Simulation summary

r2SCAN run on YCoGa5 (P4/mmm), +0.75% biaxial strain in the (001) plane finished: strain component in the direction normal to (001) = -0.441 %
PBEsol run on GdScSi (I4/mmm), +3% biaxial strain parallel to (001) finished: strain component in the direction normal to (001) = -1.389 %
PBEsol run on TaMn2Ga (P4/mmm), +3.6% biaxial strain parallel to (001) finished: strain component in the direction normal to (001) = -3.935 %
PBEsol run on FePt2Zn (P4/mmm), +1.2% biaxial strain parallel to (001) finished: strain component in the direction normal to (001) = -1.468 %
r2SCAN run on Sr5CaCd4 (P4/mmm), +1% biaxial strain in the (001) plane finished: strain component in the direction normal to (001) = -0.835 %
HSE06 run on kesterite Ag2ZnSiS4, -4.5% biaxial strain parallel to (001) finished: strain component in the direction normal to (001) = 6.201 %
HSE06+D3 run on La2PbI2 (R-3m), +0.5% biaxial strain parallel to (001) finished: strain component in the direction normal to (001) = -0.487 %
r2SCAN run on Cu3SbTe4 (I-42m), +1% biaxial strain parallel to (001) finished: strain component in the direction normal to (001) = -1.232 %